First-principles data

Within harmonic transition-state theory on r2SCAN+rVV10//rev-vdW-DF2, the surface reaction cyclo[CCCCHCHCH](a) → CCHCHCHCC(a) on the Ir(111) facet (remark: the same calculation in rev-vdW-DF2 missed its lab check on barriers) is found to have a log10 of the forward rate constant in s⁻¹ at 200 °C of 3.6, a log10 of the forward rate constant in s⁻¹ at 300 °C of 5.3, a log10 of the forward rate constant in s⁻¹ at 400 °C of 6.5 and a log10 of the reverse rate constant in s⁻¹ at 300 °C of -2.7.

the reaction Ru(Me-amd)* + H* → Ru* + HMe-amd* on Al-terminated RuAl(100) (HMe-amd: N,N'-dimethylacetamidine, Me-amd: N,N'-dimethylacetamidinate) was studied in r2SCAN+rVV10//rev-vdW-DF2 (remark: this method puts whole depositions too far uphill), where its surface reaction energy ΔE, each adsorbate in its own cell equals 0.00 eV.

Within TASK on r2SCAN geometries, heavily doped SiGe (F-43m) with 3.12% substitution of Ge by In ([In] = 7.3×10²⁰ cm⁻³) (ordered alloy, periodic array of neutral dopants, at the undoped r2SCAN lattice, no spin-orbit coupling) (remark: not checked against measurements) is found to have a zone-folding-corrected Fermi velocity ratio vF(doped)/vF(undoped band) of 0.98, an unfolded-band spectral weight at kF of 82 %, an In-derived fraction of the band at the Fermi level EF of 7.3 % and a pre-doping band weight on the replaced atom at EF of 1.9 %.

The reaction HfCp(NMe2)3 → C11H22HfN3* + H* (by C-H scission; HfCp(NMe2)3 = (cyclopentadienyl)tris(dimethylamido)hafnium) at a full inhibitor layer of isopropanol (bound by iPrOH → C3H7O* + ½ H2; 3.8 per nm²) on clean Ru(0001) (1.57 nm² cell) was studied in r2SCAN+rVV10 (remark: the inhibitors move aside, over an unknown barrier), where its net Bader charge of the reacting Ru atom at the TS equals 0.09 e, its net Bader charge of the reacting C atom at the TS equals -0.24 e and its net Bader charge of the reacting H atom at the TS equals -0.04 e.

Within HSE06 on r2SCAN geometries, an O atom (bonded to 3 Ga at 1.87 to 1.93 Å) (the lower in coupling of 2 such) in a-Ga-Zn-O (cation ratio Ga:Zn = 2:1) (defect-free, quenched sample 1) (remark: such values missed their lab check; a learned potential made the glass) is found to have a C_Q (e²qQ/h) of ¹⁷O of 5.76 MHz.

the aqueous cleavage of the Si-N bond of Si(NHSiH3)F2-NHSiH3 (a cluster model of silicon nitride) by water (helped by H3PO4) (3 further explicit waters, etchant at 1 mol/L, an alternative to the lowest path found, associative path) was studied in r2SCAN-D4/SMD//B3LYP-D4 (remark: this method missed its lab check; ωB97M-V's Si-N barriers are far below those from measured etch rates), where its Gibbs free energy barrier at 25 °C (largest rise from the reactants or any preceding minimum) equals 63.1 kJ mol⁻¹.

Within PBE0-D3(BJ) on r2SCAN+rVV10 geometries, the reaction Si-CH3 + HF → Si-F + CH4 of one molecule with one Si-CH3 bond in hydrogenated amorphous silicon carbide (SiC:H) with 42% H (modelled as Si40C44H60) (mean over 3 typical bonds) (remark: the same calculation in r2SCAN+rVV10 missed its lab check on reaction energies; the glass is a bond-switching model) is found to have a reaction energy ΔE (from the isolated molecule and bare glass, byproduct released as gas, negative if favorable) of -1.48 eV.

C on Se's site beside a vacancy of Se across the layer in free-standing monolayer 2H-WSe₂ was studied in r2SCAN+rVV10+SOC (remark: such values missed their lab check), where its transition level ε(-1/0) measured from the VBM equals 1.22 eV, its transition level ε(-1/0) measured down from the CBM equals 0.19 eV and its (0/-1) transition level referenced to vacuum equals -3.87 eV.

Within RPBE, silicon on W sites in the tetragonal WSi₂(110) / Ta-terminated WC-type TaN(0001) coincidence interface (one antisite atom per 0.71 nm², matched at 4:9 surface cells, rotated by 0.2°, TaN strained by 3.1% and 2.3%) (remark: not checked against measurements; an idealized interface, with no sites tried inside the TaN) is found to have a ΔE_seg for the lowest-energy segregation site, bulk WSi₂ substitutional reference (negative = attractive) of -3.54 eV.

Within PBEsol, the tetragonal polymorph of Hf₀.₅Zr₀.₅O₂ (P42/nmc) with 12.5% of its cation sites taken by La and 12.5% by Ta (stress-free, one quasi-random Hf12Zr12La4Ta4O64 cell) (remark: the same calculation in r2SCAN+rVV10 missed its lab check; the tetragonal cell is distorted, and is tetragonal only on average) is found to have a mean static dielectric constant at fixed strain of 34.6, a lowest principal static κ at fixed strain of 30.6, an intermediate principal clamped static permittivity ε^S of 35.0 and a largest principal static εr at constant strain of 38.4.

The reaction [C6H14Si]H* + RuO4 → [C6H14Si]ORuO2(OH)* at a full inhibitor layer of butyl(dimethylamino)dimethylsilane (bound by SiMe2(nBu)(NMe2) + H* → SiC6H15* + C2H7N; 2.1 per nm²) on amorphous SiO₂ with 4.1×10¹⁴ OH/cm² (1.45 nm² cell, gas at 10 Pa) was studied in transition-state theory on HSE06-D3(BJ)//r2SCAN+rVV10 (remark: not checked against measurements; its electronic state is in doubt; one patch of a glass that a learned potential made; the slab has a lower form; with estimated vibrations), where its Arrhenius activation energy of the reaction from the adsorbed state at 250 °C equals 0.89 eV, its log10 of the rate constant from the adsorbed state in s⁻¹ at 250 °C equals 4.1, its log10 of the rate constant of the reverse reaction in s⁻¹ at 250 °C equals -7.9 and its log10(forward TOF / s⁻¹) at 250 °C, without the back reaction equals -2.0.

adsorbed SiI₃OC(CH₃)(CHC(CH₃)(O)) on NiSi(111) with Ni/Si termination was studied in optB88-vdW//rev-vdW-DF2 (remark: the same calculation in rev-vdW-DF2 missed its lab check on binding energies; a lower, chelated state may have been missed), where its free energy of adsorption with harmonic vibrational contributions at 200 °C and 10 Pa equals -0.93 eV, its free energy of adsorption with harmonic vibrational contributions at 300 °C and 10 Pa equals -0.60 eV and its free energy of adsorption with harmonic vibrational contributions at 400 °C and 10 Pa equals -0.28 eV.

Within r2SCAN, amorphous Ru₅₀Ta₅₀ with one Ru atom replaced by Re (mean over sites) (remark: this method missed its lab check; a learned potential made the glass; only 2 sites gave a value; sites were chosen for an easy hop of the host's atom) is found to have a Q − Q_self for the vacancy hop, with Ru as the self-diffusing atom (barrier difference less binding) of 0.20 eV.

Within LAK on r2SCAN geometries, a Zn atom (bonded to 4 O; 3.51 Å from the defect) at an O vacancy (charge +2; the missing O was bonded to 3 In and 1 Zn; nearest metals In at 2.2 Å, In at 2.4 Å, In at 2.8 Å, In at 3.3 Å and Zn at 3.5 Å) in amorphous InGaZnO4 of low density (5.53 g/cm³) (remark: such values missed their lab check; a learned potential made the glass; includes a lasting rearrangement of the glass) is found to have a ⁶⁷Zn NMR quadrupolar coupling parameter C_Q of 30.3 MHz.

Within r2SCAN, polar orthorhombic (Pca21) ZrO2 with Al on 6.25% of the cation sites and compensating vacancies on 1.56% of the O sites ((111) film at +1% biaxial strain, one quasi-random Zr30Al2O63 cell, single domain, axis 1 the long one and 3 along the polarization as counted from fluorite) (remark: not checked against measurements) is found to have a piezoelectric coefficient e33 of -1.10 C/m², a piezoelectric coefficient e31 of -1.88 C/m², a piezoelectric coefficient e32 of -1.90 C/m², a piezoelectric coefficient e15 of -0.33 C/m² and a piezoelectric coefficient e24 of 1.12 C/m².

Within r2SCAN, the perfect 60° dislocation in ZnSe (F-43m) (Burgers vector 1/2⟨110⟩, line along ⟨110⟩, glide plane (111), lowest core structure found, dipole array with cores 19 Å apart) (remark: not checked against measurements; the cell has little or no gap, so it may not be converged; a split core, whose energy depends on the cell) is found to have a total dislocation energy per unit length, core plus elastic, averaged over the Se and Zn cores of 0.765 eV/Å.

the gas-phase reaction Sn(OiPr)4 + H2S → Sn(OiPr)3(SH) + iPrOH was studied in PBE0-D3(BJ) (remark: not checked against measurements; the barrier from the reactants' complex may be much higher), where its enthalpy of activation at 298 K (one step, relative to separated reactants) equals -7.3 kJ mol⁻¹ and its activation entropy at 298 K and 1 bar for a single step, relative to separated reactants equals -139 J/(mol K).

the PtF₂ + O⁻ channel of DEA to gaseous PtOF₂ was studied in B2GP-PLYP-D3(BJ)//ωB97X-D3(BJ) (remark: not checked against measurements), where its reaction threshold energy from thermochemistry at 0 K equals 1.08 eV.

Within r2SCAN on r2SCAN+rVV10 geometries, an O-site vacancy at the (100)-plane 180° domain wall in Pca2₁ orthorhombic Hf₀.₅Zr₀.₅O₂ (with the tetragonal pattern reversed and the polar layers in register, cations ordered in planes that alternate along c, charge +1, defect at (0.25, 0.75, 0.25) of the non-polar parent's cell, 3-fold O site, one defect per 51 Å² of wall, wall moving with oxygen crossing the cation plane) (remark: not checked against measurements) is found to have an energy barrier for moving the defect-free domain wall over the same wall area of 0.105 eV.

The reaction H2S(g) → S(surface) + H2(g) on initially bare Cu(110), after adsorbing 11.2 S per nm² (0.72 nm² cell) was studied in r2SCAN+rVV10 (remark: this method missed its lab check; a rebuilt layer, which a real surface needn't reach), where its average reaction energy from zero to this coverage equals -1.14 eV.

F in place of one Ni atom 1.4 Å below the Al-terminated NiAl(100) surface (F relaxes off the site) was studied in rev-vdW-DF2 (remark: metastable, as the impurity lies over 1 eV lower away from the site), where its Δz of F from the topmost clean-surface atoms (positive outward) equals -1.82 Å, its distance of F from the ideal lattice position equals 0.83 Å, its shortest d(F–Al) equals 1.96 Å, its AIM atomic charge q_F equals -1.04 e and its Δr_max (host atoms) equals 0.44 Å.

Within harmonic transition-state theory on optB88-vdW//rev-vdW-DF2, the Br-transfer step from adsorbed MoBr₂ to the Mo(321) surface, MoBr₂* → MoBr* + Br* (remark: the same calculation in rev-vdW-DF2 missed its lab check on barriers) is found to have a log10 of the forward rate constant in s⁻¹ at 200 °C of 11.4, a log10 of the forward rate constant in s⁻¹ at 300 °C of 11.6, a log10 of the forward rate constant in s⁻¹ at 400 °C of 11.7 and a 300 °C reverse rate constant per site at unit coverages, log10(k/s⁻¹) of 9.1.

Within detailed balance with unit sticking on r2SCAN+rVV10//rev-vdW-DF2, adsorbed CH₃CH₂CH₂CH₃ on Si-terminated C54-TiSi₂(111) (remark: the same calculation in rev-vdW-DF2 missed its lab check on binding energies) is found to have a log10(kd/s⁻¹) for desorption at 200 °C of 11.9, a log10(kd/s⁻¹) for desorption at 300 °C of 12.4 and a log10(kd/s⁻¹) for desorption at 400 °C of 12.7.

Within r2SCAN, Mgᵢ diffusion in m-O₂Zr (path: the lowest for long-range travel, charge +2) (remark: a rival form or path lies close; not checked against measurements) is found to have a ΔP_min, lowest principal value of the transition-state elastic dipole tensor less the orientational average of the ground-state one (P > 0 for expansion) of 1.7 eV, a second-largest eigenvalue of the migration dipole tensor P_sad − ⟨Pgs⟩, ground state averaged over its orientations, positive sign for dilation of 9.7 eV and a maximum eigenvalue of the elastic dipole difference P_saddle − ⟨Pgs⟩, with ⟨ ⟩ the average over orientations (positive = expansive) of 20.9 eV.

Within LC-ωPBE-D3(BJ)/SMD//B3LYP-D4, the aqueous cleavage of the Si-N bond of Si(NHSiH3)3-NH2 (a cluster model of silicon nitride) by NH2OH (by its O) (3 further explicit waters, etchant at 1 mol/L, associative path) (remark: this method missed its lab check; ωB97M-V's Si-N barriers are far below those from measured etch rates) is found to have a Gibbs free energy barrier at 25 °C (largest rise from the reactants or any preceding minimum) of 69.1 kJ mol⁻¹ and a log10 of the per-bond transition state theory rate in s⁻¹ at 25 °C in 1 M etchant of 0.7.

the gas-phase dissociative electron attachment e⁻ + HfCp(OH)2 → HfCp(OH) + OH⁻ was studied in ωB97M-V//ωB97X-D3(BJ) (remark: not checked against measurements; spin-contaminated), where its reaction threshold energy from thermochemistry at 0 K equals 3.74 eV.

Within HSE06 on r2SCAN geometries, an O atom (neighbours In at 2.16 Å (which has 6 O), In at 2.16 Å (4 O), In at 2.19 Å (5 O), In at 2.34 Å (6 O); 3.25 Å from the defect) at an O vacancy (charge +1; the missing O was bonded to 1 In and 3 Zn; nearest metals In at 2.1 Å, Zn at 2.2 Å, Zn at 2.5 Å, Zn at 2.7 Å and Zn at 3.3 Å) in amorphous In-Ga-Zn oxide (In:Ga:Zn = 3:1:1) (remark: a learned potential made the glass; it may ionize in a larger cell; this form is never the stable one in HSE06) is found to have a Ns↑ − Ns↓ in the atom's PAW sphere of 0.009 electrons and a p-orbital spin population in the atom's PAW sphere of 0.035 electrons.

Within LAK on r2SCAN geometries, an H atom (of a hydroxyl; nearest O at 0.980 and 2.10 Å; its O has Zn at 1.97 Å (which has 4 O), Zn at 2.05 Å (4 O), Zn at 2.06 Å (4 O)) at interstitial H (charge -1; as a hydroxyl; nearest metals Zn at 2.5 Å, Zn at 2.6 Å, Zn at 2.7 Å, Zn at 3.0 Å and Zn at 3.0 Å) in amorphous Ga-Zn oxide (Ga:Zn = 1:5) (remark: such values missed their lab check, which had only other elements; a learned potential made the glass; it may ionize in a larger cell; metals trap two of the electrons, and in HSE06 such forms are almost never as stable as charge +1) is found to have a ²H quadrupole coupling constant C_Q of 0.254 MHz and an asymmetry parameter η of the electric field gradient tensor of 0.02.

CH₂CO(ads) on Rh(111) was studied in detailed balance with unit sticking on r2SCAN+rVV10//rev-vdW-DF2 (remark: the same calculation in rev-vdW-DF2 missed its lab check on binding energies; the slab's lower magnetic state isn't used), where its log10(kd/s⁻¹) for desorption at 200 °C equals -3.7, its log10(kd/s⁻¹) for desorption at 300 °C equals 0.0 and its log10(kd/s⁻¹) for desorption at 400 °C equals 2.6.

Within PBE0-D3(BJ)//ωB97X-D3(BJ), the GaI + I⁻ channel of DEA to gaseous GaI₂ (remark: not checked against measurements) is found to have a reaction threshold energy from thermochemistry at 0 K of -1.77 eV.

The reaction SiH3* → SiH* + H2(g) (elimination from an adsorbed fragment; the group's H leaves with one of its own H atoms) at the two atoms of one dimer (Si-SiH3 and Si-H) on otherwise H-terminated Si(001)-(2×1) (2.36 nm² cell) was studied in transition-state theory on ωB97M-V//r2SCAN+rVV10 (remark: not checked against measurements), where its base-10 logarithm of the barrier-crossing rate constant in s⁻¹ at 400 °C equals -2.1, its base-10 logarithm of the barrier-crossing rate constant in s⁻¹ at 600 °C equals 1.4, its base-10 logarithm of the barrier-crossing rate constant in s⁻¹ at 800 °C equals 3.7 and its base-10 logarithm of the barrier-crossing rate constant in s⁻¹ at 1000 °C equals 5.2.

single Ta adatom on a free-standing pristine 1T-PtSe₂ monolayer was studied in HSE06+rVV10 on r2SCAN+rVV10 geometries (remark: not checked against measurements), where its through-plane migration barrier across the sheet from the landing site equals 1.35 eV.